HfZr2C3 (P3m1), +1.6% biaxial strain in the (0001) plane, other dimensions held by DFT-PBEsol -> energy relative to the unstrained structure 8.583 meV per atom, average of the two in-plane principal stresses (tension taken as positive) 5.251 GPa
MgAlIn2 (I-4m2), -1.5% biaxial strain in the (001) plane by TM (remark: doubtful) -> energy relative to the unstrained structure 2.340 meV per atom
scheelite lutetium orthovanadate, +4.5% shear strain between [100] and [001] by DFT-PBEsol -> energy relative to the unstrained structure 4.139 meV per atom, shear stress 2.618 GPa
InGaBP3 (P3m1), -0.5% biaxial strain in the (0001) plane by MACE-MPA-0 (machine-learned potential) -> energy relative to the unstrained structure 0.401 meV per atom, average of the two in-plane principal stresses (tension taken as positive) -0.649 GPa